Simulation summary

| Crystal | Symmetry | System | Method | Remark | Result | expt. |
|---|---|---|---|---|---|---|
| Bi₂Al₃Te | I4/mmm | - | r²SCAN+rVV10 | - | formation energy 0.05 eV/atom | - |
| Li4Co3Sn3Nb2O16 | Cm | - | r²SCAN+U | - | bulk modulus 130 GPa | - |
| Sn₃Te₄ | R-3m | (0001) face | PBEsol | - | surface energy 0.11 J/m2 | - |
| ZnLaPO | P4/nmm | - | r²SCAN+rVV10 | - | computed least direct gap 0.88 eV | band gap = 1.5 eV (approximate) |
| Mo₂MgO₄ | Fd-3m | - | HSE06, on the structure from r²SCAN+U, of the electrons alone, at long wavelengths | - | birefringence 0.000; refractive index 2.217 | - |
| Ta₂Ba₃O₇ | I4/mmm | - | r2SCAN | - | volume 15.0 Å³/atom | - |
| In4Se3S | Cm | - | HSE06 | - | computed least direct gap 1.29 eV | - |
| OsHf₃ | I-42m | (112) face | r2SCAN | - | surface energy 1.97 J/m2 | - |
| Rh₅SrP₂ | Immm | - | r2SCAN | - | formation energy -0.77 eV/atom | - |
| zinc blende ZnS | - | - | a fit to the RPA's screening (on r²SCAN's bands) | - | inverse range of the screening 1.29 Å⁻¹ | - |
| Cr₂CoO₄ spinel | - | temperature: 300 | Boltzmann equation in the hybrid HSE06 | without scattering by spins | mean lattice thermal conductivity at 300 K by the Boltzmann equation in HSE06 54.60 W/(m K); lattice thermal conductivity in its worst direction at 300 K by the Boltzmann equation in HSE06 54.60 W/(m K); ratio of the best direction's lattice thermal conductivity to the worst's at 300 K by the Boltzmann equation in HSE06 1.00 | - |
| PdTe₅ | P2/m | - | the Boltzmann equation for a metal (on r²SCAN's electron-phonon coupling, with PBEsol's spin-orbit correction) | - | mean free path of electrons at 300 K in r2SCAN, with any correction for spin-orbit coupling 4.7 nm; phonon-limited resistivity at 300 K 53.22 μΩ cm; resistivity at 300 K of a square wire 8 nm wide in r2SCAN, with any correction for spin-orbit coupling 58.4 μΩ cm; Drude lifetime of the electrons at 300 K in r2SCAN, with any correction for spin-orbit coupling 6.3 fs; ratio of the highest to the lowest resistivity by direction in r2SCAN, with any correction for spin-orbit coupling 5.19; phonon-limited resistivity at 300 K along the best direction in r2SCAN, with any correction for spin-orbit coupling 38.85 μΩ cm | - |
| SrLiSb | Pnma | (102) face | r2SCAN | perhaps lowered by a distortion | surface energy 0.65 J/m2 | - |
| Sn₂Ni₄Sr | I4/mcm | - | r²SCAN+rVV10 | - | formation energy -0.30 eV/atom | - |
| Al₂CoSi₂ | C2/m | - | r2SCAN | - | shear modulus 65 GPa; Young's modulus 169 GPa | - |
| TiCa₄N₄ | P-1 | - | r2SCAN | - | computed band gap 1.94 eV | - |